Compound & Method & Remark & Theoretical upper sheet's gap [eV] \\
\hline
CH/Bi2Te3 vdW heterojunction & HSE06 with r²SCAN's spin-orbit shift & - & 4.32 \\
PtTe2/Bi2Te3 vdW heterojunction & HSE06 with r²SCAN's spin-orbit shift & unreliable, as it has next to no gap & 0.646 \\
CH/Bi2Te2Se vdW heterojunction & HSE06 with r²SCAN's spin-orbit shift & - & 4.32 \\
HfSe3/Bi2Te3 vdW heterojunction & HSE06 with r²SCAN's spin-orbit shift & - & 1.05 \\
HfS2 on Bi2Te2S & HSE06 with r²SCAN's spin-orbit shift & - & 2.01 \\
CaI2/Bi2Te2Se vdW heterojunction & HSE06 with r²SCAN's spin-orbit shift & - & 4.65 \\
MgBr2 on Bi2Te2S & HSE06 with r²SCAN's spin-orbit shift & - & 5.90 \\
GeI2/Bi2Te3 vdW heterojunction & HSE06 with r²SCAN's spin-orbit shift & - & 2.66 \\